Calculated properties

FeCoAl (P63/mmc) was studied in PBEsol+DMFT, where its largest persistent d-electron local moment in the paramagnet equals 1.869 μB, its maximum equal-time d-shell moment equals 2.335 μB and its quasiparticle mass enhancement equals 3.735.
Within PBEsol+DMFT, MnNi6In (P4/mmm) (on the lattice of MnPd6In) is found to have a largest persistent d-electron local moment in the paramagnet of 3.843 μB and a maximum equal-time d-shell moment of 3.945 μB.
Within PBEsol+DMFT, NbWAu8 (P4/m) (on the lattice of NbWPd8) is found to have a largest persistent d-electron local moment in the paramagnet of 0.413 μB, a maximum equal-time d-shell moment of 1.807 μB and a quasiparticle mass enhancement of 1.103.
Within PBEsol+DMFT, PdNi4In (P-6m2) is found to have a largest persistent d-electron local moment in the paramagnet of 0.324 μB, a maximum equal-time d-shell moment of 1.022 μB and a quasiparticle mass enhancement of 2.173.
CaYCo2Si (Imm2) (on the lattice of CaYCo2Ga) was studied in PBEsol+DMFT, where its largest persistent d-electron local moment in the paramagnet equals 0.330 μB, its maximum equal-time d-shell moment equals 1.398 μB and its quasiparticle mass enhancement equals 1.539.
MnNi5Fe2 (I4/mmm) (-1% biaxial strain in the (001) plane) was studied in PBEsol+DMFT, where its largest persistent d-electron local moment in the paramagnet equals 3.336 μB and its maximum equal-time d-shell moment equals 3.536 μB.
Within PBEsol+DMFT, MoMn3Pd12 (P4/mmm) is found to have a largest persistent d-electron local moment in the paramagnet of 4.119 μB and a maximum equal-time d-shell moment of 4.197 μB.
Within PBEsol+DMFT, NbHgI4 (C2/m) is found to have a largest persistent d-electron local moment in the paramagnet of 0.566 μB, a maximum equal-time d-shell moment of 1.841 μB and a quasiparticle mass enhancement of 1.410.